Computed values

## Ca3Ga4 in Immm
r2SCAN meta-GGA results
formation energy: -0.6 eV atom⁻¹

## CdSr2As2 in Cmc21
HSE06+D3 results
formation energy: -1.1 eV atom⁻¹

## Ru2NbGd in P4/mmm
r2SCAN meta-GGA results
formation energy: -0.3 eV atom⁻¹

## Bi4Ca3 in Fdd2
r2SCAN meta-GGA results
formation energy: -0.8 eV atom⁻¹

## SrIrIn5 in P4/mmm
r2SCAN meta-GGA results
formation energy: -0.4 eV atom⁻¹

## Ta4Sr3O12 in Im-3m
r2SCAN meta-GGA results
formation energy: -3.2 eV atom⁻¹

## Mn8Si2B3 in Pmmn
r2SCAN meta-GGA results
formation energy: -0.3 eV atom⁻¹

## AlCs3O3 in P21/c
r²SCAN0 results
formation energy: -2.1 eV atom⁻¹

## ZnCrP2O7 in P-1
r²SCAN+U results
formation energy: -2.3 eV atom⁻¹

## germanium (Ge)
HSE06 hybrid DFT results
formation energy: 0.0 eV atom⁻¹

## Ga2Ce5Ge in I4/mcm
r2SCAN meta-GGA results
formation energy: -0.6 eV atom⁻¹

## alpha-tin monosulfide in Pnma
rev-vdW-DF2 results
formation energy: -0.5 eV atom⁻¹
measured: formation enthalpy = -100 kJ/mol, or -0.5182 eV/atom (298 K)